{"formula": "low-density amorphous InGaZnO4 (4.75 g/cm³)", "case": "O atom (bonded to 2 In and 1 Ga at 1.82 to 2.18 Å), pristine, quenched model 7", "xc": "HSE06 on r2SCAN geometries", "remark": "such values missed their lab check; a learned potential made the glass", "nuclear quadrupole coupling constant C_Q of ¹⁷O [MHz]": 4.64}
{"formula": "amorphous InGaZnO_x (In/Ga/Zn molar ratio 1/2/1)", "case": "O atom (bonded to 1 In and 3 Ga at 1.87 to 2.18 Å), pristine, quenched model 2", "xc": "HSE06 on r2SCAN geometries", "remark": "such values missed their lab check; a learned potential made the glass", "nuclear quadrupole coupling constant C_Q of ¹⁷O [MHz]": -3.43}
{"formula": "amorphous In-Ga-Zn oxide (In:Ga:Zn = 1:1:2)", "case": "O atom (neighbours Zn at 1.96 Å (which has 4 O), Zn at 1.98 Å (4 O), Zn at 2.01 Å (4 O), In at 2.20 Å (6 O); 2.57 Å from the defect) at an O vacancy (charge 0; the missing O was bonded to 1 Ga and 3 Zn; nearest metals Ga at 1.4 Å, Zn at 1.7 Å, Zn at 2.0 Å, Zn at 2.2 Å and In at 2.9 Å)", "xc": "LAK on r2SCAN geometries", "remark": "such values missed their lab check; a learned potential made the glass", "nuclear quadrupole coupling constant C_Q of ¹⁷O [MHz]": -1.43, "asymmetry parameter of the nuclear quadrupole interaction": 0.68}
{"formula": "amorphous InGaZnO_x (In/Ga/Zn molar ratio 2/1/1)", "case": "O atom (neighbours Ga at 1.86 Å (which has 5 O), Zn at 1.87 Å (4 O), In at 2.05 Å (5 O); 2.51 Å from the defect) at an O vacancy (charge +2; the missing O was bonded to 2 In and 2 Zn; nearest metals Zn at 2.2 Å, Zn at 2.4 Å, In at 2.5 Å, In at 2.7 Å and Ga at 2.9 Å)", "xc": "r2SCAN meta-GGA", "remark": "such values missed their lab check; a learned potential made the glass; includes a lasting rearrangement of the glass", "nuclear quadrupole coupling constant C_Q of ¹⁷O [MHz]": 3.61, "asymmetry parameter of the nuclear quadrupole interaction": 0.11}
{"formula": "a-In-Zn-O (cation ratio In:Zn = 1:3)", "case": "O atom (bonded to 2 In and 2 Zn; 2.88 Å from the defect) at an O vacancy (charge 0; the missing O was bonded to 1 In and 3 Zn; nearest metals Zn at 1.6 Å, Zn at 1.8 Å, In at 1.9 Å, Zn at 3.1 Å and Zn at 3.2 Å)", "xc": "r2SCAN meta-GGA", "remark": "such values missed their lab check; a learned potential made the glass; it may ionize in a larger cell", "nuclear quadrupole coupling constant C_Q of ¹⁷O [MHz]": -2.08, "asymmetry parameter of the nuclear quadrupole interaction": 0.23}
{"formula": "amorphous InGaZnO_x (In/Ga/Zn molar ratio 3/1/1)", "case": "O atom (bonded to 3 In and 1 Ga; 3.24 Å from the defect) at interstitial H (charge -1; as a hydroxyl; nearest metals In at 2.4 Å, In at 2.5 Å, In at 2.9 Å, Ga at 2.9 Å and Ga at 3.3 Å)", "xc": "HSE06 on r2SCAN geometries", "remark": "such values missed their lab check; a learned potential made the glass; metals trap two of the electrons, and in HSE06 such forms are almost never as stable as charge +1", "nuclear quadrupole coupling constant C_Q of ¹⁷O [MHz]": 3.22}
{"formula": "amorphous InGaZnO_x (In/Ga/Zn molar ratio 10/1/1)", "case": "O atom (bonded to 4 In; 3.14 Å from the defect) at an O vacancy (charge +2; the missing O was bonded to 4 In; nearest metals In at 2.3 Å, In at 2.4 Å, In at 2.4 Å, In at 2.8 Å and In at 3.4 Å)", "xc": "r2SCAN meta-GGA", "remark": "such values missed their lab check; a learned potential made the glass", "nuclear quadrupole coupling constant C_Q of ¹⁷O [MHz]": -2.05, "asymmetry parameter of the nuclear quadrupole interaction": 0.10}
{"formula": "amorphous In-Ga-Zn oxide (In:Ga:Zn = 4:2:3)", "case": "O atom (bonded to 2 In and 2 Ga; 2.77 Å from the defect) at an O vacancy holding one H (charge +1; as H on metal; the missing O was bonded to 3 In and 1 Zn; nearest metals In at 2.1 Å, In at 2.3 Å, Zn at 2.3 Å, In at 2.4 Å and Zn at 3.2 Å)", "xc": "LAK on r2SCAN geometries", "remark": "such values missed their lab check; a learned potential made the glass", "nuclear quadrupole coupling constant C_Q of ¹⁷O [MHz]": 1.84}
{"formula": "amorphous InGaZnO_x (In/Ga/Zn molar ratio 3/1/2)", "case": "O atom (bonded to 2 In and 1 Ga at 1.85 to 2.20 Å), pristine, quenched model 3", "xc": "HSE06 on r2SCAN geometries", "remark": "such values missed their lab check; a learned potential made the glass", "nuclear quadrupole coupling constant C_Q of ¹⁷O [MHz]": 5.29}
{"formula": "amorphous InGaZnO_x (In/Ga/Zn molar ratio 1/1/4)", "case": "O atom (neighbours Ga at 1.83 Å (which has 4 O), Ga at 1.85 Å (4 O), In at 2.23 Å (6 O); 2.88 Å from the defect) at an O vacancy holding one H (charge +1; as H on metal; the missing O was bonded to 1 In, 1 Ga and 1 Zn; nearest metals In at 1.8 Å, Zn at 2.5 Å, Ga at 2.6 Å, In at 3.2 Å and Zn at 3.4 Å)", "xc": "r2SCAN meta-GGA", "remark": "such values missed their lab check; a learned potential made the glass", "nuclear quadrupole coupling constant C_Q of ¹⁷O [MHz]": 5.55, "asymmetry parameter of the nuclear quadrupole interaction": 0.09}
{"formula": "a-In-Ga-O (cation ratio In:Ga = 3:1)", "case": "O atom (bonded to 2 In and 1 Ga; 3.15 Å from the defect) at an O vacancy (charge 0; the missing O was bonded to 2 In and 1 Ga; nearest metals Ga at 1.6 Å, In at 2.0 Å, In at 2.2 Å, Ga at 3.0 Å and In at 3.5 Å)", "xc": "LAK on r2SCAN geometries", "remark": "such values missed their lab check; a learned potential made the glass; the sign means little, as η is near 1", "nuclear quadrupole coupling constant C_Q of ¹⁷O [MHz]": 4.33}
{"formula": "amorphous InGaZnO_x (In/Ga/Zn molar ratio 1/3/2)", "case": "O atom (bonded to 1 In, 2 Ga and 1 Zn at 1.94 to 2.28 Å), pristine, quenched model 4", "xc": "r2SCAN with semicore states", "remark": "such values missed their lab check; a learned potential made the glass", "nuclear quadrupole coupling constant C_Q of ¹⁷O [MHz]": -2.24}
{"formula": "a-In-Ga-O (cation ratio In:Ga = 2:1)", "case": "O atom (bonded to 3 Ga; 3.69 Å from the defect) at interstitial H (charge +1; as a hydroxyl; nearest metals Ga at 2.5 Å, Ga at 2.6 Å, In at 2.7 Å, In at 2.8 Å and In at 2.9 Å)", "xc": "HSE06 on r2SCAN geometries", "remark": "such values missed their lab check; a learned potential made the glass", "nuclear quadrupole coupling constant C_Q of ¹⁷O [MHz]": 5.52}
{"formula": "amorphous InGaZnO_x (In/Ga/Zn molar ratio 5/1/3)", "case": "O atom (bonded to 4 In; 3.82 Å from the defect) at an O vacancy holding one H (charge -1; as H on metal; the missing O was bonded to 1 Ga and 2 Zn; nearest metals Zn at 2.0 Å, Zn at 2.0 Å, Ga at 2.1 Å, In at 2.6 Å and Ga at 3.3 Å)", "xc": "HSE06 on r2SCAN geometries", "remark": "such values missed their lab check; a learned potential made the glass; metals trap two of the electrons, and in HSE06 such forms are almost never as stable as charge +1", "nuclear quadrupole coupling constant C_Q of ¹⁷O [MHz]": 0.97}
{"formula": "a-In-Zn-O (cation ratio In:Zn = 1:5)", "case": "O atom (bonded to 1 In and 2 Zn; to 1 In and 3 Zn without the defect; 3.56 Å from the defect) at an O vacancy holding two H (charge 0; as two H on metals; the missing O was bonded to 3 In; nearest metals In at 2.0 Å, In at 2.3 Å, In at 2.8 Å, Zn at 3.5 Å and Zn at 3.6 Å)", "xc": "LAK on r2SCAN geometries", "remark": "such values missed their lab check; a learned potential made the glass", "nuclear quadrupole coupling constant C_Q of ¹⁷O [MHz]": 3.82}
{"formula": "amorphous In-Ga-Zn oxide (In:Ga:Zn = 2:2:1)", "case": "O atom (bonded to 1 In and 2 Ga at 1.80 to 2.25 Å), defect-free, quenched sample 3", "xc": "r2SCAN with semicore states", "remark": "such values missed their lab check; a learned potential made the glass", "nuclear quadrupole coupling constant C_Q of ¹⁷O [MHz]": 4.44}